Computed values

Calculations on hydroxyl-terminated m-HfO2 (-111), 2.3 terminal plus 2.3 bridging OH per nm², at a HCl coverage of 0.8 per nm² (1.31 nm² cell) with r2SCAN+rVV10 (remark: from a provisional projection) yield an avg. ICOHP (Hf–O back bonds, intact), before modification, surface Hf binding 1 added Cl of -4.87 eV and a bond-averaged ICOHP for intact back bonds from surface Hf with 1 added Cl to neighboring O, after modification of -4.21 eV.
With r2SCAN+rVV10, we obtain for a rearranged configuration of the OH-covered amorphous InGaZnO4 surface after exchange of 3.4 OH groups per nm² for Br (1.16 nm² cell) (remark: a rebuilt layer, which a real surface needn't reach; from a provisional projection; one patch of a glass that a learned potential made) an avg. ICOHP (Ga–O back bonds, intact), before modification, surface Ga binding 1 added Br of -5.78 eV and a bond-averaged ICOHP for intact back bonds from surface Ga with 1 added Br to neighboring O, after modification of -5.91 eV.